{"formula": "Hf2VPb", "sg": "P4/mmm", "xc": "LDA", "density of states within about 0.2 eV of the Fermi energy [states/eV per atom]": 0.875, "⟨vF⟩ [10⁵ m/s]": 2.990}
{"formula": "Sc4Sb3Se", "sg": "Cmmm", "case": "(001) in-plane biaxial strain of +1%", "xc": "HSE06", "density of states within about 0.2 eV of the Fermi energy [states/eV per atom]": 0.242}